Calculated properties

At the r²SCAN+rVV10 on rescaled r²SCAN geometries level, one H atom captured by the Ta monovacancy in TaSi₂ (P6₂22) (H coordination: 2 Si + 1 Ta) (remark: not checked against measurements) shows a binding energy of interstitial hydrogen to the vacancy excluding ZPE (positive for attraction) of 0.57 eV and a vacancy trap binding energy for the hydrogen interstitial (attraction positive, r2SCAN ZPVE included) of 0.59 eV. At the DD-r²SCAN level, Be on Al's site next to a vacancy of As in zinc-blende AlAs (F-43m) (in its lowest form at each charge) (remark: not checked against measurements) shows a (+2/0) charge transition level above the VBM of 0.71 eV, a pressure derivative of the (+2/0) level position above the valence-band maximum of -87 meV/GPa and a ∂(E_CBM − ε(+2/0))/∂P of 68 meV/GPa. At the DFT (r2SCAN) level, As-vacancy defect near the interface between HfO₂ and GaAs(110) (5.0 Å into the GaAs from interface 1, the upper (110) face of GaAs against HfO₂, site bonded to 4 Ga) (remark: one site in one model; the same calculation in HSE06 missed its lab check) shows an effective correlation energy U_eff at charge state +2 of -0.34 eV, an effective correlation energy U_eff at charge state +1 of 1.01 eV and an effective correlation energy U_eff at charge state 0 of -0.01 eV. According to r²SCAN+rVV10, the ligand transfer F* + SiCl3(CH3) → Cl* + SiFCl2(CH3), which hands Cl to a top Sc atom (originally bonded to 5 F) on fivefold site of ScF₃(100) (surface area of 1.62 nm² per cell) (remark: not checked against measurements) has a lowest bound-state energy found, referenced to the separated reactants of -1.43 eV and a reaction energy from the most strongly bound state found to the separated products of 0.95 eV. According to r²SCAN+rVV10, the band of the Hf-N stretch of N bonded to two C and Hf (mixed with the rock of CH3 bonded to N; symmetric N-C stretch of CH3 bonded to N; 2 modes per cell) at the reacting site after the step Zr-O-H* + Hf(NMe2)4 → Zr-O-Hf(NMe2)3* + HNMe2 (earlier: ZrCl4 binds at O-H and loses Cl as HCl, then H2O replaces the grafted group's Cl with OH, releasing HCl (three times)) on α-cristobalite SiO₂(101) surface with 4.9 single silanol groups per nm² (in-plane cell area of 1.6 nm²) (remark: such values missed their lab check in r2SCAN+rVV10; the product may have lower forms) has an intensity-weighted band center in the harmonic approximation of 541 1/cm and a harmonic freq. (deuterated, H → D) of 478 1/cm. According to DFT-LDA, antipolar orthorhombic Pbca Hf₀.₅Zr₀.₅O₂ with cation fractions of 9.38% scandium and 9.38% phosphorus (σ = 0, single SQS configuration, Hf₁₃Zr₁₃Sc₃P₃O₆₄) (remark: not checked against measurements) has a relative energy (polar Pca2_1 phase = 0) of 47.4 meV per formula unit. At the DFT (PBEsol) level, the band of the bend of OH bonded to Ga (the higher in wavenumber of 2 such; one mode per cell) at the reacting site before the step O-ZrCl3* + H2O → O-ZrCl2(OH)* + HCl (earlier: ZrCl4 binds at O-H and loses Cl as HCl) on amorphous InGaZnO₄ slab bearing 6.9 OH per square nanometer of surface (in-plane cell area of 1.2 nm²) (remark: not checked against measurements; one small patch, and a learned potential made the glass; other bonds also changed, which the equation doesn't show; rough, from few k-points) shows an infrared band strength per cell, summed over the two in-plane axes of 110 km/mol. At the BEEF-vdW on rescaled rev-vdW-DF2 geometries level, an adatom of sulfur on the NbSi₂(101̄2) surface terminated by silicon atoms (1.0 S/nm², most stable site) (remark: the same calculation in rev-vdW-DF2 missed its lab check on pure metals) shows an adsorption energy of S relative to H₂S(g) − H₂(g) (negative = exothermic) of -2.02 eV. At the r²SCAN+rVV10 level, an unsupported monoclinic θ-Al₂O₃(2̄01) film (C2/m, 6 cation layers) (hkl for a 11.8 × 2.9 × 5.6 Å cell, 2×1 in-plane cell, +4 H₂O per face per 41 Å²) (remark: not checked against measurements; some molecules are loosely bound and turn easily; sensitive to the arrangement of H; the k-mesh can miss a band edge) shows an IP (average of both sides) of 6.99 eV, an Eea averaged over the two sides of 1.50 eV and a computed bandgap (counting any surface states) of 5.50 eV. According to r²SCAN+rVV10, the etch step (*Si)3CH + HF(g) → (*Si)3CF + H2(g) (HF replacing H) on 4H-SiC(0001̄) with a monolayer of H (one on each outermost C atom) (simulation cell of 0.98 nm²) (remark: on the hexagonally stacked one of this polytype's two terraces) has a vacuum-referenced highest occupied eigenvalue of the slab prior to the step of -4.08 eV, a lowest unoccupied orbital energy of the initial slab on the absolute vacuum scale of -1.15 eV and an out-of-plane dipole change per cell at the transition state (relative to the surface before reaction, positive outwards) of -0.55 e Å. At the HSE06 on r²SCAN geometries level, a Ga atom (bonded to 4 O; 3.30 Å from the defect) at an O vacancy with one H 3.4 Å away (charge +1; as H on metal; the missing O was bonded to 2 Ga and 1 Zn; the metals nearest to the vacant site are Ga at 1.7 Å, Ga at 2.0 Å, Zn at 2.1 Å, Ga at 3.3 Å and Zn at 3.4 Å) in amorphous Ga-Zn oxide (Ga:Zn = 2:1) (remark: such values missed their lab check; a learned potential made the glass; the sign means little, as η is near 1) shows a ⁷¹Ga C_Q of 17.1 MHz. At the r²SCAN on HSE06 geometries level, the point defect Pb_Hf in monoclinic HfO₂ (charge -1, spin 1/2, about C1 symmetry, nucleus: O with 3 Hf at 2.12 to 2.21 Å and 1 Pb at 2.40 Å, 2.4 Å from the atom with the most spin) (remark: this charge is never the stable one) shows an e²qQ/h for ¹⁷O of -0.74 MHz and a site spin magnetisation (Voronoi-cell integration) of 0.067 electrons.